Computed values

- rhombohedral TcLi<sub>2</sub>I<sub>6</sub> [R-3, no. 148]: HSE06 calculated bandgap 1.8 eV
- tetragonal Cu<sub>2</sub>BaAs<sub>2</sub> [P4/nmm, no. 129]: r²SCAN calculated bandgap 0.0 eV
- orthorhombic GaPd<sub>2</sub>Ce [Pnma, no. 62]: r²SCAN calculated bandgap 0.0 eV; vs measured: band gap 0 eV (YPd2Si type, a metal, no gap)
- La2CuInS5 [Cmc21]: HSE06 calculated bandgap 1.1 eV
- Li2CoW2O8 [P-1]: HSE06 calculated bandgap 4.0 eV; vs measured: optical gap 2.96 eV (powder)
- Eu3Mg5Ge5 [Pnma]: r²SCAN calculated bandgap 0.0 eV
- monoclinic Hf<sub>3</sub>PbO<sub>8</sub> [P2, no. 3]: HSE06 calculated bandgap 3.9 eV
- monoclinic AmRaF<sub>5</sub> [C2/c, no. 15]: HSE06 calculated bandgap 3.8 eV